- reaction Ti(N(CH3)2)2(Cp)* → Ti(N(CH3)2)(Cp)* + N(CH3)2* on Al-terminated γ-TiAl(110): harmonic transition-state theory on r²SCAN+rVV10//rev-vdW-DF2 (remark: the same calculation in rev-vdW-DF2 missed its lab check on barriers; the energy of spin polarization is rev-vdW-DF2's; the program warned about an electronic state; the slab's lower magnetic state isn't used) log10 of the forward rate constant in s⁻¹ (200 °C) 6.0, log10 of the forward rate constant in s⁻¹ (300 °C) 7.3, log10 of the forward rate constant in s⁻¹ (400 °C) 8.2, log10 of the backward rate constant in s⁻¹ (300 °C, per site at unit coverages) 4.0
- dissociation step *Al(CH3)3F → *Al(CH3)2F + *CH3 on the (111) facet of Rh: harmonic transition-state theory on optB88-vdW//rev-vdW-DF2 (remark: the same calculation in rev-vdW-DF2 missed its lab check on barriers; a bond is so stretched that an adsorbate may be little more than its pieces; a pose with a barely broken bond is lower; the path may not begin at the reactant's pose; DFT didn't follow the whole path) log10 of the forward rate constant in s⁻¹ (200 °C) 9.6, log10 of the forward rate constant in s⁻¹ (300 °C) 9.9, log10 of the forward rate constant in s⁻¹ (400 °C) 10.1
- dissociation of adsorbed SiH2I into adsorbed SiHI and H on the Ni/Si-terminated NiSi(111) surface: harmonic transition-state theory on optB88-vdW//rev-vdW-DF2 (remark: the same calculation in rev-vdW-DF2 missed its lab check on barriers) log10 of the forward rate constant in s⁻¹ (200 °C) 6.8, log10 of the forward rate constant in s⁻¹ (300 °C) 7.9, log10 of the forward rate constant in s⁻¹ (400 °C) 8.6, log10 of the backward rate constant in s⁻¹ (300 °C, per site at unit coverages) 3.8
- formation of 2 H* from surface-bound H2 on the (111) facet of Ir with an adlayer of 3.1 acetylacetonate ligands per nm², 1.61 nm² cell, acac: acetylacetonate: harmonic transition-state theory on rev-vdW-DF2 (remark: this method missed its lab check on clean surfaces' barriers; an adsorbed state may be short-lived; only a state on top of the layer, and a chemisorbed one may have been missed; it may split as it lands; the layer has a lower arrangement that the search missed; the search may have missed a lower arrangement of the layer; no saddle, as the path falls straight to the products) log10 of the forward rate constant in s⁻¹ (200 °C) 11.4, log10 of the forward rate constant in s⁻¹ (300 °C) 11.2, log10 of the forward rate constant in s⁻¹ (400 °C) 11.1
- dissociation step *Ru(C2H5)(CO) → *Ru(CO) + *C2H5 on the (10-11) facet of Ru: harmonic transition-state theory on RPBE//rev-vdW-DF2 log10 of the forward rate constant in s⁻¹ (200 °C) 8.6, log10 of the forward rate constant in s⁻¹ (300 °C) 9.3, log10 of the forward rate constant in s⁻¹ (400 °C) 9.8, log10 of the backward rate constant in s⁻¹ (300 °C, per site at unit coverages) 9.3
- CF2C(O)CCO(ads) → CFC(O)CCO(ads) + F(ads) on the Cu(111) surface: harmonic transition-state theory on r²SCAN+rVV10//rev-vdW-DF2 (remark: the same calculation in rev-vdW-DF2 missed its lab check on barriers) log10 of the forward rate constant in s⁻¹ (200 °C) 7.8, log10 of the forward rate constant in s⁻¹ (300 °C) 8.8, log10 of the forward rate constant in s⁻¹ (400 °C) 9.4, log10 of the backward rate constant in s⁻¹ (300 °C, per site at unit coverages) 4.8
- Al(CH3)2ClI* + Cu* → Al(CH3)ClI* + Cu(CH3)* on Al-terminated θ-CuAl2(001): harmonic transition-state theory on rev-vdW-DF2 (remark: this method missed its lab check on barriers; the surface itself rearranges; the path may rise further; only an estimate, as no saddle converged) log10 of the forward rate constant in s⁻¹ (200 °C, per site at unit coverages) 7.5, log10 of the forward rate constant in s⁻¹ (300 °C, per site at unit coverages) 8.3, log10 of the forward rate constant in s⁻¹ (400 °C, per site at unit coverages) 8.9
- reaction Ti(N(CH3)2)2Cl* + AlH(CH3)2Cl* → Ti(N(CH3)2)2(CH3)Cl* + AlH(CH3)Cl* on Al-terminated Al3Ti(110): harmonic transition-state theory on optB88-vdW//rev-vdW-DF2 (remark: the same calculation in rev-vdW-DF2 missed its lab check on barriers) log10 of the forward rate constant in s⁻¹ (200 °C, per site at unit coverages) 1.8, log10 of the forward rate constant in s⁻¹ (300 °C, per site at unit coverages) 3.4, log10 of the forward rate constant in s⁻¹ (400 °C, per site at unit coverages) 4.6, log10 of the backward rate constant in s⁻¹ (300 °C, per site at unit coverages) 5.6
- the reaction AlH2F* → AlHF* + H* on Al/Ir-terminated IrAl(110): harmonic transition-state theory on RPBE//rev-vdW-DF2 (remark: a bond is so stretched that an adsorbate may be little more than its pieces) log10 of the forward rate constant in s⁻¹ (200 °C) 12.9, log10 of the forward rate constant in s⁻¹ (300 °C) 13.0, log10 of the forward rate constant in s⁻¹ (400 °C) 13.1, log10 of the backward rate constant in s⁻¹ (300 °C, per site at unit coverages) 10.1
- step in which adsorbed NH3 and adsorbed O react to give adsorbed NH2 and adsorbed OH on Co/Si-terminated CoSi2(110): harmonic transition-state theory on rev-vdW-DF2 (remark: this method missed its lab check on barriers; the saddle has no imaginary mode on a rigid slab) log10 of the forward rate constant in s⁻¹ (200 °C, per site at unit coverages) 4.4, log10 of the forward rate constant in s⁻¹ (300 °C, per site at unit coverages) 5.8, log10 of the forward rate constant in s⁻¹ (400 °C, per site at unit coverages) 6.8, log10 of the backward rate constant in s⁻¹ (300 °C, per site at unit coverages) 8.5
- the reaction cyclo[CH(SiH3)CHCHCHCH]* → (Cp)* + SiH3* on Co/Si-terminated CoSi(100): harmonic transition-state theory on optB88-vdW//rev-vdW-DF2 (remark: the same calculation in rev-vdW-DF2 missed its lab check on barriers; it probably has a faster way to split) log10 of the forward rate constant in s⁻¹ (200 °C) 5.2, log10 of the forward rate constant in s⁻¹ (300 °C) 6.5, log10 of the forward rate constant in s⁻¹ (400 °C) 7.5, log10 of the backward rate constant in s⁻¹ (300 °C, per site at unit coverages) 4.6, log10 of the reaction probability per collision from the gas (300 °C) 0.0
- CH2CHC* → CHCHC* + H* on C49 TiSi2(021) (Si-terminated, a < c < b setting): harmonic transition-state theory on RPBE//rev-vdW-DF2 log10 of the forward rate constant in s⁻¹ (200 °C) 3.1, log10 of the forward rate constant in s⁻¹ (300 °C) 4.8, log10 of the forward rate constant in s⁻¹ (400 °C) 6.0, log10 of the backward rate constant in s⁻¹ (300 °C, per site at unit coverages) 2.9
- O2_ads → 2 O_ads on MoSi2(112) (tetragonal, Si-terminated, O precoverage 7.3 nm⁻²), simulation cell of 1.24 nm² in the surface plane: harmonic transition-state theory on optB88-vdW//rev-vdW-DF2 (remark: the same calculation in rev-vdW-DF2 missed its lab check on clean surfaces' barriers; the surface itself rearranges; the layer rearranges into a lower form than its reference; an adsorbed state may be short-lived; it may split as it lands; the layer has a lower arrangement that the search missed; counts from the reactant's rearranged layer; the top may be too high, as its layer is in a higher form than the reactant's; may include a further rebuilding of the surface) log10 of the forward rate constant in s⁻¹ (200 °C) 8.1, log10 of the forward rate constant in s⁻¹ (300 °C) 9.0, log10 of the forward rate constant in s⁻¹ (400 °C) 9.7
- the reaction SiH2OCH3* → CH3O* + SiH2* on Si-terminated ZrSi2(021) (axes c < a < b): harmonic transition-state theory on rev-vdW-DF2 (remark: this method missed its lab check on barriers) log10 of the forward rate constant in s⁻¹ (200 °C) 5.5, log10 of the forward rate constant in s⁻¹ (300 °C) 6.7, log10 of the forward rate constant in s⁻¹ (400 °C) 7.6, log10 of the backward rate constant in s⁻¹ (300 °C, per site at unit coverages) 2.7
- the reaction SiN* → N* + Si* on Si-terminated tetragonal WSi2(112): harmonic transition-state theory on optB88-vdW//rev-vdW-DF2 (remark: the same calculation in rev-vdW-DF2 missed its lab check on barriers; the surface itself rearranges; the saddle has no imaginary mode on a rigid slab) log10 of the forward rate constant in s⁻¹ (200 °C) 6.8, log10 of the forward rate constant in s⁻¹ (300 °C) 7.9, log10 of the forward rate constant in s⁻¹ (400 °C) 8.6
- the reaction SiCl2F2* → SiCl2F* + F* on Si-terminated PtSi(011) (axes b < a < c): harmonic transition-state theory on rev-vdW-DF2 (remark: this method missed its lab check on barriers) log10 of the forward rate constant in s⁻¹ (200 °C) 3.9, log10 of the forward rate constant in s⁻¹ (300 °C) 5.4, log10 of the forward rate constant in s⁻¹ (400 °C) 6.4, log10 of the backward rate constant in s⁻¹ (300 °C, per site at unit coverages) -4.7, log10 of the reaction probability per collision from the gas (300 °C) -8.2
- Ti(HI)(NH)I2* fragmentation step giving Ti(NH)I2* + HI* on a TiN(100) slab with an N/Ti mixed termination: harmonic transition-state theory on optB88-vdW//rev-vdW-DF2 (remark: the same calculation in rev-vdW-DF2 missed its lab check on barriers) log10 of the forward rate constant in s⁻¹ (200 °C) 12.1, log10 of the forward rate constant in s⁻¹ (300 °C) 12.1, log10 of the forward rate constant in s⁻¹ (400 °C) 12.2, log10 of the backward rate constant in s⁻¹ (300 °C, per site at unit coverages) 12.3
- N2H4* dissociation to 2 NH2* on Mo(110) pre-covered with 10.7 F atoms/nm², simulation cell of 1.12 nm² in the surface plane: harmonic transition-state theory on rev-vdW-DF2 (remark: this method missed its lab check on clean surfaces' barriers; the layer has a lower arrangement that the search missed) log10 of the forward rate constant in s⁻¹ (200 °C) 7.1, log10 of the forward rate constant in s⁻¹ (300 °C) 8.2, log10 of the forward rate constant in s⁻¹ (400 °C) 9.0, log10 of the backward rate constant in s⁻¹ (300 °C, per site at unit coverages) -10.7
- Nb(CH3O)_ads → Nb_ads + CH3O_ads step on the Si-terminated NbSi2(10-12) surface: harmonic transition-state theory on r²SCAN+rVV10//rev-vdW-DF2 (remark: the same calculation in rev-vdW-DF2 missed its lab check on barriers; the surface itself rearranges; a much lower path may exist; an earlier saddle may be higher) log10 of the forward rate constant in s⁻¹ (200 °C) -0.4, log10 of the forward rate constant in s⁻¹ (300 °C) 1.7, log10 of the forward rate constant in s⁻¹ (400 °C) 3.1, log10 of the backward rate constant in s⁻¹ (300 °C, per site at unit coverages) 5.5
- dissociation step *CH3CH(CH3)NCHCO → *CH3CH(CH3)NCH + *CO on the (111) facet of Ni: harmonic transition-state theory on optB88-vdW//rev-vdW-DF2 (remark: the same calculation in rev-vdW-DF2 missed its lab check on barriers) log10 of the forward rate constant in s⁻¹ (200 °C) 8.8, log10 of the forward rate constant in s⁻¹ (300 °C) 9.7, log10 of the forward rate constant in s⁻¹ (400 °C) 10.3, log10 of the backward rate constant in s⁻¹ (300 °C, per site at unit coverages) 1.0
- elementary step *BO → *B + *O on the Si-terminated (10-12) surface of TaSi2: harmonic transition-state theory on r²SCAN+rVV10//rev-vdW-DF2 (remark: the same calculation in rev-vdW-DF2 missed its lab check on barriers) log10 of the forward rate constant in s⁻¹ (200 °C) 4.5, log10 of the forward rate constant in s⁻¹ (300 °C) 5.9, log10 of the forward rate constant in s⁻¹ (400 °C) 7.0
- H loss from CH2NH2* to give CH2NH* and H* on the N-terminated (10-11) facet of epsilon-TaN: harmonic transition-state theory on RPBE//rev-vdW-DF2 log10 of the forward rate constant in s⁻¹ (200 °C) 3.8, log10 of the forward rate constant in s⁻¹ (300 °C) 5.3, log10 of the forward rate constant in s⁻¹ (400 °C) 6.4, log10 of the backward rate constant in s⁻¹ (300 °C, per site at unit coverages) -5.1
- loss of one Cl atom from adsorbed MoCl2 to the surface, forming MoCl* and Cl*, on Si-terminated Mo3Si(110): harmonic transition-state theory on rev-vdW-DF2 (remark: this method missed its lab check on barriers) log10 of the forward rate constant in s⁻¹ (200 °C) 9.5, log10 of the forward rate constant in s⁻¹ (300 °C) 10.2, log10 of the forward rate constant in s⁻¹ (400 °C) 10.6, log10 of the backward rate constant in s⁻¹ (300 °C, per site at unit coverages) 11.3
- CH2NH* → CH2* + NH* on Al-terminated Al3Ta(110): harmonic transition-state theory on optB88-vdW//rev-vdW-DF2 (remark: the same calculation in rev-vdW-DF2 missed its lab check on barriers) log10 of the forward rate constant in s⁻¹ (200 °C) 5.3, log10 of the forward rate constant in s⁻¹ (300 °C) 6.8, log10 of the forward rate constant in s⁻¹ (400 °C) 7.8, log10 of the backward rate constant in s⁻¹ (300 °C, per site at unit coverages) -3.1, log10 of the reaction probability per collision from the gas (300 °C) 0.0
- dissociation of cyclo[CH(SiI)CHCHCHCH]* into cyclo[CH(Si)CHCHCHCH]* and I* on the Ru/Si-terminated (110) slab of CsCl-type RuSi: harmonic transition-state theory on RPBE//rev-vdW-DF2 (remark: close to its periodic image, so may depend on the cell's size; the barrier may be far too high, as the path may not begin at the reactant's lowest pose; DFT didn't follow the whole path) log10 of the forward rate constant in s⁻¹ (200 °C) 4.6, log10 of the forward rate constant in s⁻¹ (300 °C) 6.0, log10 of the forward rate constant in s⁻¹ (400 °C) 6.9, log10 of the backward rate constant in s⁻¹ (300 °C, per site at unit coverages) 8.5
- reaction Mo(N(CH3)2)2(NH)* → Mo(N(CH3)2)(NH)* + N(CH3)2* on Mo/N-terminated β-Mo2N(001): harmonic transition-state theory on r²SCAN+rVV10//rev-vdW-DF2 (remark: the same calculation in rev-vdW-DF2 missed its lab check on barriers; only an estimate, as no saddle converged) log10 of the forward rate constant in s⁻¹ (200 °C) 7.2, log10 of the forward rate constant in s⁻¹ (300 °C) 8.2, log10 of the forward rate constant in s⁻¹ (400 °C) 8.9, log10 of the backward rate constant in s⁻¹ (300 °C, per site at unit coverages) 8.4
- the reaction Al(N(CH3)2)Cl2* → AlCl2* + N(CH3)2* on Al/Ni-terminated NiAl(110): harmonic transition-state theory on RPBE//rev-vdW-DF2 log10 of the forward rate constant in s⁻¹ (200 °C) 4.9, log10 of the forward rate constant in s⁻¹ (300 °C) 6.5, log10 of the forward rate constant in s⁻¹ (400 °C) 7.6, log10 of the backward rate constant in s⁻¹ (300 °C, per site at unit coverages) 12.0, log10 of the reaction probability per collision from the gas (300 °C) -4.3
- surface reaction CH3CH(CH3)NC(CH3)(O)NCH(CH3)CH3* + O* ⟶ CH3CH(CH3)NC(CH3)(O)NC(CH3)CH3* + OH* on the Co(0001) slab: harmonic transition-state theory on r²SCAN+rVV10//rev-vdW-DF2 (remark: the same calculation in rev-vdW-DF2 missed its lab check on barriers; its magnetic state may differ from rev-vdW-DF2's) log10 of the forward rate constant in s⁻¹ (200 °C, per site at unit coverages) -0.9, log10 of the forward rate constant in s⁻¹ (300 °C, per site at unit coverages) 1.5, log10 of the forward rate constant in s⁻¹ (400 °C, per site at unit coverages) 3.2, log10 of the backward rate constant in s⁻¹ (300 °C, per site at unit coverages) 0.8
- NH2NH(ads) → NH2N(ads) + H(ads) on the W(110) surface: harmonic transition-state theory on r²SCAN+rVV10//rev-vdW-DF2 (remark: the same calculation in rev-vdW-DF2 missed its lab check on barriers) log10 of the forward rate constant in s⁻¹ (200 °C) 3.8, log10 of the forward rate constant in s⁻¹ (300 °C) 5.5, log10 of the forward rate constant in s⁻¹ (400 °C) 6.7, log10 of the backward rate constant in s⁻¹ (300 °C, per site at unit coverages) -3.0
- Rh(CH3NC(CH3)NCH2)(CO)2(ad) → Rh(CO)2(ad) + CH3NC(CH3)NCH2(ad) on RhAl(110) (Al/Rh termination): harmonic transition-state theory on optB88-vdW//rev-vdW-DF2 (remark: the same calculation in rev-vdW-DF2 missed its lab check on barriers) log10 of the forward rate constant in s⁻¹ (200 °C) 10.3, log10 of the forward rate constant in s⁻¹ (300 °C) 10.7, log10 of the forward rate constant in s⁻¹ (400 °C) 11.0, log10 of the backward rate constant in s⁻¹ (300 °C, per site at unit coverages) 4.2
- the reaction SiHOC(CH3)(CHC(CH3)(O))* → acac* + SiH* on Si-terminated IrSi(011) (axes b < a < c), acac: acetylacetonate: harmonic transition-state theory on rev-vdW-DF2 (remark: this method missed its lab check on barriers; a much lower path may exist) log10 of the forward rate constant in s⁻¹ (200 °C) 0.8, log10 of the forward rate constant in s⁻¹ (300 °C) 3.2, log10 of the forward rate constant in s⁻¹ (400 °C) 4.9, log10 of the backward rate constant in s⁻¹ (300 °C, per site at unit coverages) 10.1
- the reaction AlHBr2* → AlBr2* + H* on Al/Sc-terminated Al3Sc(111): harmonic transition-state theory on r²SCAN+rVV10//rev-vdW-DF2 (remark: the same calculation in rev-vdW-DF2 missed its lab check on barriers) log10 of the forward rate constant in s⁻¹ (200 °C) 11.8, log10 of the forward rate constant in s⁻¹ (300 °C) 11.9, log10 of the forward rate constant in s⁻¹ (400 °C) 11.9, log10 of the backward rate constant in s⁻¹ (300 °C, per site at unit coverages) 9.0, log10 of the reaction probability per collision from the gas (300 °C) 0.0